PBE gives a (10$\bar{1}$1) slab of rhombohedral Ni$_{4}$Pd [R$\bar{3}$m, No. 166] (8.9-Å-thick slab) a density of states N(E) averaged over approximately E$_{F}$ ± 0.2 eV of 1.617 states/eV per atom, a spin polarization ratio near the Fermi energy of -76.11 % and a maximum spin magnetic moment on a single atom of 0.846 μ_B.
PBEsol predicts that a (110) slab of tetragonal CuIr [P4/mmm, No. 123] (11.3-Å-thick slab) has a density of states N(E) averaged over approximately E$_{F}$ ± 0.2 eV of 1.718 states/eV per atom.
PBEsol predicts that a (110) slab of cubic SnAuLu [F$\bar{4}$3m, No. 216] (11.6-Å-thick slab) has a density of states N(E) averaged over approximately E$_{F}$ ± 0.2 eV of 0.449 states/eV per atom.
PBE predicts that a (100) slab of tetragonal AlCuNi [I4mm, No. 107] (5.8-Å-thick slab) (remark: doubtful) has a density of states N(E) averaged over approximately E$_{F}$ ± 0.2 eV of 0.495 states/eV per atom.
PBE predicts that a (11$\bar{2}$0) slab of trigonal nickel disilicide [P$\bar{3}$m1, No. 164] (7.1-Å-thick slab) (remark: doubtful) has a density of states N(E) averaged over approximately E$_{F}$ ± 0.2 eV of 0.327 states/eV per atom.
LDA predicts that a two-dimensional crystal of monoclinic SnZrS$_{2}$Se$_{2}$ [Pm, No. 6] (2 monolayers) has a density of states N(E) averaged over approximately E$_{F}$ ± 0.2 eV of 0.191 states/eV per atom.
PBE predicts that the (100) surface of TiPtSi2 [Pmn21] (6.0 Å film) has a density of states N(E) averaged over approximately E$_{F}$ ± 0.2 eV of 0.613 states/eV per atom.
PBEsol predicts that a (10$\bar{1}$0) slab of hexagonal NbSiC$_{2}$ [P6$_{3}$mc, No. 186] (13.8-Å-thick slab) has a density of states N(E) averaged over approximately E$_{F}$ ± 0.2 eV of 0.277 states/eV per atom.
PBEsol predicts that a (010) slab of orthorhombic ZnPtCa$_{2}$ [Amm2, No. 38] (6.3-Å-thick slab) has a density of states N(E) averaged over approximately E$_{F}$ ± 0.2 eV of 0.447 states/eV per atom.
vdW-DF-cx gives a (100) slab of monoclinic TiHf$_{2}$N$_{3}$ [C2/m, No. 12] (13.2-Å-thick slab) (remark: doubtful) a density of states N(E) averaged over approximately E$_{F}$ ± 0.2 eV of 0.353 states/eV per atom.
PBE predicts that a slab cut parallel to the (11$\bar{2}$0) plane of elemental antimony (approximately 11 Å thick) (remark: doubtful) has a density of states N(E) averaged over approximately E$_{F}$ ± 0.2 eV of 0.141 states/eV per atom.
LDA gives the (101) surface of LaRu2P2 [I4/mmm] (3.8 Å film) a density of states N(E) averaged over approximately E$_{F}$ ± 0.2 eV of 1.057 states/eV per atom.
PBEsol predicts that hexagonal InY$_{2}$ [P6$_{3}$/mmc, No. 194] has a density of states N(E) averaged over approximately E$_{F}$ ± 0.2 eV of 1.310 states/eV per atom.
PBEsol gives a (11$\bar{2}$0) slab of rhombohedral Si$_{2}$CGe [R3m, No. 160] (8.8-Å-thick slab) a density of states N(E) averaged over approximately E$_{F}$ ± 0.2 eV of 0.275 states/eV per atom.
r²SCAN+rVV10 predicts that a (100) slab of rutile-type osmium(IV) oxide (6.7-Å-thick slab) has a density of states N(E) averaged over approximately E$_{F}$ ± 0.2 eV of 0.543 states/eV per atom.
PBE predicts that a (100) slab of tetragonal Ga$_{5}$W$_{2}$ [P4/mbm, No. 127] (9.1-Å-thick slab) has a density of states N(E) averaged over approximately E$_{F}$ ± 0.2 eV of 0.487 states/eV per atom.
PBE predicts that a (100) slab of D023 zirconium trialuminide (10.0-Å-thick slab) has a density of states N(E) averaged over approximately E$_{F}$ ± 0.2 eV of 0.429 states/eV per atom.
PBE gives the (100) surface of CoB [Pnma] (5.2 Å film) a density of states N(E) averaged over approximately E$_{F}$ ± 0.2 eV of 0.825 states/eV per atom.
revPBE gives a (110) slab of tetragonal LaB$_{5}$P [P4mm, No. 99] (11.9-Å-thick slab) (remark: doubtful: the cells may differ in a second way, such as a distortion that only some of them made, so their differences needn't come from the stated change) a density of states N(E) averaged over approximately E$_{F}$ ± 0.2 eV of 0.120 states/eV per atom.
PBE predicts that a (11$\bar{2}$0) slab of trigonal TaCr$_{3}$CN$_{3}$ [P3m1, No. 156] (5.5-Å-thick slab) (remark: doubtful) has a density of states N(E) averaged over approximately E$_{F}$ ± 0.2 eV of 0.807 states/eV per atom.
PBE+D3(BJ) predicts that a sheet of α-AgF2 [Pbca] (1 layer) has a density of states N(E) averaged over approximately E$_{F}$ ± 0.2 eV of 0.819 states/eV per atom.
PBEsol predicts that a (110) slab of tetragonal NiFe$_{2}$Ru [P4/mmm, No. 123] (6.3-Å-thick slab) has a density of states N(E) averaged over approximately E$_{F}$ ± 0.2 eV of 1.571 states/eV per atom, a spin polarization ratio near the Fermi energy of -11.08 % and a maximum spin magnetic moment on a single atom of 2.632 μ_B.
PBE predicts that a (11$\bar{2}$0) slab of hexagonal ordered NiP$_{0.5}$As$_{0.5}$ [P$\bar{6}$m2, No. 187] (7.0-Å-thick slab) has a density of states N(E) averaged over approximately E$_{F}$ ± 0.2 eV of 0.434 states/eV per atom.
PBE predicts that a (100) slab of orthorhombic Ni$_{3}$Ta [Pmmn, No. 59] (4.2-Å-thick slab) (remark: doubtful) has a density of states N(E) averaged over approximately E$_{F}$ ± 0.2 eV of 0.756 states/eV per atom.